DFT results

compound & symmetry & case & theory & one-dimensional root-mean-square displacement of oxygen at 0 K (HSE06) [Å] & one-dimensional root-mean-square displacement of oxygen at 298 K (HSE06) [Å] \\
\hline
MgHfO3 & R-3, no. 148 & element: O & harmonic phonons in HSE06 (as a correction to r2SCAN's) & 0.0525 & 0.072 \\